DFT results

At the GGA-PBEsol level, WMo (space group Cmmm) (-4.5% biaxial strain in the (001) plane, other dimensions held) shows a DOS near EF (about ±0.2 eV) of 0.530 states/eV per atom, an average band velocity magnitude at EF of 8.490 10⁵ m/s, a strain energy of 157.8 meV per atom and an average in-plane stress (tensile positive) of -40.30 GPa.